Task: estimate the DFT-PBEsol result for Pd<sub>2</sub>In<sub>3</sub> (P-3m1, trigonal) (-2.4% biaxial strain in the (0001) plane, other dimensions held) (remark: doubtful: the k-mesh, or the interpolation on it, may be too coarse; without LO-TO splitting).
Answer: highest optical phonon frequency at Γ 201 cm^-1

Q: What does HISS give for La<sub>3</sub>RuZn<sub>2</sub> (P4/mmm, tetragonal) (remark: without LO-TO splitting)?
A: The highest optical phonon frequency at Γ is 143 cm^-1.

Task: estimate the DFT (r2SCAN) result for Ga<sub>2</sub>PN (P-4m2, tetragonal) (remark: without LO-TO splitting).
Answer: highest optical phonon frequency at Γ 507 cm^-1

Q: What does DFT (r2SCAN) give for TlHgInCl6 (P312) (remark: without LO-TO splitting)?
A: The highest optical phonon frequency at Γ is 265 cm^-1.